Task: estimate the r²SCAN result for Cs8Zn3BeTi4O16 (space group Pm).
Answer: average volume per atom 19.6 Å3/atom